Computed values

Calculations on L12 LuPt3 (Pm-3m) with PBE0 yield an enthalpy of formation of -1.2 eV atom⁻¹.
Calculations on pilsenite (Bi4Te3) with r2SCAN+rVV10 yield an enthalpy of formation of -0.2 eV atom⁻¹.
Calculations on Cs12PaO7 (R-3) with r2SCAN+rVV10 yield an enthalpy of formation of -1.6 eV atom⁻¹.
With r2SCAN+rVV10, we obtain for Ba2Ir2SiSn (P4mm, no. 99) an enthalpy of formation of -0.6 eV atom⁻¹.
With r2SCAN+U, we obtain for BaLa3Ti4O12 (P1) an enthalpy of formation of -3.5 eV atom⁻¹.
Calculations on MnTi (Fd-3m, no. 227) with r²SCAN yield an enthalpy of formation of -0.1 eV atom⁻¹.
Calculations on brannerite-type magnesium metavanadate with r2SCAN0 yield an enthalpy of formation of -2.7 eV atom⁻¹. In the lab, it shows a formation enthalpy of -526.19 kcal/mol, or -2.5353 eV/atom (298 K).
With r²SCAN, we obtain for SrZn (Cmcm, no. 63) an enthalpy of formation of -0.2 eV atom⁻¹.